First-principles data

K2In2B2P4O16(OH)2(001) surface (P-1), top layer O, then K, from the bulk band edges / HSE / ionization potential 8.31 eV
Sr2MoO4(001) surface (Pbca), top layer a half layer of O, then O, Sr2Mo, O, 2 O and O, from the bulk band edges / r²SCAN+U / ionization potential 3.85 eV
VCoSi(210) surface (Pnma), top layer Si, then V, from the bulk band edges / r²SCAN / ionization potential 4.87 eV
MgZrNi2Bi2(110) surface (I-42d), top layer MgZrNi2Bi2, then MgZrNi2Bi2, from the bulk band edges / HSE / ionization potential 3.84 eV
Cu2CdGeSe3S(110) surface (Cm), top layer a half layer of Cd, then Se, from the bulk band edges / r²SCAN / ionization potential 4.82 eV
molybdenum trioxide (MoO3) (Cmcm), (010) surface, top layer 2 O, then Mo, from the bulk band edges / HSE / ionization potential 9.04 eV [observed: MoO3 (Pnma): ionisation energy 9.5 eV]
Sr2Mn2SnO8(31-1) surface (C2/m), top layer 2 O, then Mn, from the bulk band edges / r²SCAN+U / ionization potential 5.84 eV
Ba2NdBiO6(11-1) surface (C2/m), top layer O, then NdBiO2, from the bulk band edges / HSE (remark: 4f levels left out) / ionization potential 5.95 eV
half-Heusler TiIrSb(100) surface (F-43m), top layer TiSb, then Ir, from the bulk band edges / r²SCAN / ionization potential 4.32 eV
Rb2KFeF6 (Fm-3m), (100) surface, ending in KFeF4 over F, from the bulk band edges / HSE / ionization potential 7.59 eV
Ag2MgInF7 (Imma), (013) surface, ending in 2 F over F, from the bulk band edges / r²SCAN / ionization potential 6.64 eV
chalcopyrite zinc tin arsenide(110) surface, top layer As, then ZnSn, from the bulk band edges / r²SCAN+rVV10 / ionization potential 5.04 eV
orthorhombic Ca3AsN(121) surface, top layer 4 Ca, then Ca, from the bulk band edges / r²SCAN / ionization potential 1.85 eV
Ca3Al2As4 (C2/c), (110) surface, ending in As over Al, from the bulk band edges / HSE / ionization potential 4.12 eV
KSn2Cl5 (I4/mcm), (001) surface, ending in half a plane of Sn2Cl over 2 Cl, from the bulk band edges / r²SCAN+rVV10 / ionization potential 6.18 eV
brownmillerite-type Sr2Fe2O5(110) surface (Ima2), top layer a half layer of Fe, then SrO, from the bulk band edges / r²SCAN+U / ionization potential 4.18 eV